Calculated properties

The (11-20) surface of In2Ga2P3As (R3m) (6.1 Å film) was studied in hybrid DFT (HSE06), where its computed band gap Eg equals 1.15 eV. Within DFT (r2SCAN), a (010)-cut slab of Ni4GeSi (roughly 10 angstroms thick, using the ordered phase's crystallographic axes, outermost germanium atoms replaced by tin) is found to have a computed band gap Eg of 0.00 eV. Within MS2, a (11-20)-cut slab of CaAlSi (roughly 10 angstroms thick, using the ordered phase's crystallographic axes, outermost calcium atoms replaced by cadmium) is found to have a computed band gap Eg of 0.00 eV. A two-dimensional structure of BiSbSeTe2 (C2/m, monoclinic) (1L nanosheet) was studied in rev-vdW-DF2, where its computed band gap Eg equals 0.70 eV.